Simulation summary

a single Ni adatom on Mo(100) by RPBE (remark: the same calculation in r2SCAN+rVV10 missed its lab check on barriers; probably depends on the cell's size) → barrier for exchange with a surface atom 1.045 eV
freestanding HfO₂ membrane with (1̄11) faces and 5 cation layers, derived from the monoclinic P21/c polymorph, with 4 NH in place of 4 O per face in a 44 Å² surface unit cell by r²SCAN+rVV10 (remark: not checked against measurements) → surface stress along the cell's 6.69 Å edge (positive if tensile) 1.57 N/m, surface stress perpendicular to the cell's 6.69 Å edge (positive if tensile) 2.09 N/m, magnitude of the shear surface stress along the cell's 6.69 Å edge 0.54 N/m
bare rutile TiO2(110), ordered monolayer of the phosphonic acid C12H24F3O3P (R-PO(OH)2 → RPO3H* + H*, R = 12,12,12-trifluorododecyl, H* on a surface anion) by optB88-vdW on rev-vdW-DF2 geometries (remark: not checked against measurements; sensitive to the slab's thickness; a small difference, which magnifies errors; at one density or more, not every molecule is bonded to the surface; at one density or more, protons moved, so the layer isn't quite the equation's product) → reaction energy per added molecule (on going from 3.49 to 3.92 per nm², negative if favourable) -1.6 eV
(0001) surface of α-quartz (SiO₂) with 9.7 geminal silanol groups per nm², C atom (in C12H33HfN4; bonded to 3 H and N; 1.6 Å above the adsorbate-free surface's top heavy atom; one of 2 alike) of reacted Hf(NEtMe)4 (turned into C12H33HfN4 (with H from the slab, on O)), areal coverage of 0.70 per square nanometer by PBEsol ΔSCF on r²SCAN+rVV10 geometries (remark: not checked against measurements; other products may be lower) → core-level C 1s binding-energy shift (relative to C bonded to 3 H and N in gaseous Hf(NEtMe)4, a mean over 4 such atoms) -0.67 eV